ferroelectric orthorhombic hafnia, Sr<sub>Hf</sub>-Ta<sub>Hf</sub> pair, charge -2, spin 1/2, about C1 symmetry, nucleus: Sr with 8 O at 2.27 to 3.05 Å, part of the defect, 3.7 Å from the atom with the most spin by PBEsol on HSE06 geometries (remark: the electron may be partly the host's own; the sign means little, as η is near 1) => ⁸⁷Sr quadrupolar coupling constant C<sub>Q</sub> -44.2 MHz
tetragonal SrTiO3 [I4/mcm], Zn on Ti's site, charge -1, spin 1/2, about C1 symmetry, nucleus: Sr with 12 O at 2.51 to 2.97 Å, 2.51 Å from the atom with the most spin by DD-PBE0 on HSE06 geometries (remark: this charge is never the stable one; some of the distortion may be the host's own) => ⁸⁷Sr quadrupolar coupling constant C<sub>Q</sub> -22.0 MHz, Voronoi spin population of the atom -0.004 electrons